Compound; Symmetry; Case; Functional; Remark; Surface energy σ [J/m2]
Fe2CoAl (110); #123; 3.8 Å film; GGA-PBE; doubtful: it includes the strain energy of another functional's geometry; 2.08
Ni6AuCu2Sn3 (10-10); #164; 7.3 Å film; GGA-PBEsol; -; 1.44
MoSnSi (0001); #153; 9.3 Å film; vdW-DF-cx; doubtful: it includes the strain energy of another functional's geometry; 1.57
Ni2In3 (10-10); #164; 3.8 Å film; SevenNet-l3i5 (machine-learned potential); -; 0.89
HfNb3N4 (100); #44; 6.0 Å film; PET-OMat-S (machine-learned potential); -; 2.16
ordered CuIn0.5Al1.5 (110); #42; 8.6 Å film; PET-OMat-S (machine-learned potential); -; 0.83
W3GeSi5 (010); #42; 13.8 Å film; r2SCAN+rVV10; doubtful: it includes the strain energy of another functional's geometry; 2.78
RePtS2Te2 (110); #44; 10.2 Å film; GGA-PBEsol; -; 0.44
B2 NiAl (110); #221; 8.1 Å film; GGA-PBEsol; -; 1.80
SrCaPt2Cd (010); #44; 8.8 Å film; GGA-PBEsol; -; 1.02
CoAl4 (10-11); #166; 7.3 Å film; PW91; doubtful: it includes the strain energy of another functional's geometry; 1.12
CoNi2Si6 (100); #139; 7.6 Å film; PET-OMat-S (machine-learned potential); -; 1.38